Calculated properties

Within DFT-r2SCAN, Cr₂Mn (Cmcm, No. 63) is found to have a distance from Mn to its farthest first-shell neighbor of 2.808 Å.
HfTaAl (Ima2, No. 46) (in the unit cell of HfTaGa) was studied in DFT-PBEsol, where its intrinsic resistivity at 300 K equals 49.7 μΩ-cm.
SrCdAsI (R-3m, No. 166) was studied in DFT (LDA), where its direction-averaged hole mass mh (harmonic mean) equals 0.254 mₑ.
Within DFT-HSE06, MnCd₃Te₄ (P-43m, No. 215) (remark: not the ground state) is found to have a computed band gap of 1.56 eV.
Rb2PoCl6 (I4/m) was studied in SG4, where its mean atomic volume equals 32.7 Å^3/atom.
Within mBEEF, CoPdNi₂In (P3m1, No. 156) is found to have a magnetic moment per atom of 0.56 μB/atom.
InGa₂AlSb₄ (I-42m, No. 121) was studied in r²SCAN+SOC, where its direction-averaged hole mass mh (harmonic mean) equals 0.054 mₑ.
Within DFT-r2SCAN, MoPt2-type WPt₂ ((001) plane strained biaxially by +3%) is found to have a mean atomic volume of 15.8 Å^3/atom.
TaZrCN (P6₃mc, No. 186) was studied in MACE-MPA-0 (machine-learned potential), where its minimum optical phonon frequency ω_min at the Γ point (imaginary modes negative) equals 54.40 cm⁻¹.
Ba₄Te₃O (Pm-3m, No. 221) was studied in DFT-HSE06, where its direction-averaged hole mass mh (harmonic mean) equals 1.268 mₑ.
SrCaAuSb (F-43m) (+0.75% uniaxial strain along [100]) was studied in DFT-PBEsol (remark: without LO-TO splitting), where its highest Γ-point phonon frequency equals 154 cm⁻¹.
PtAu₃Al₈ (Pm-3m, No. 221) was studied in DFT-PBEsol, where its bulk modulus K equals 119 GPa.